DFT results

zinc gallium oxide spinel by HSE06 -> calculated band gap 4.4 eV
dibarium germanate (Pna2₁) by HSE06 -> calculated band gap 5.8 eV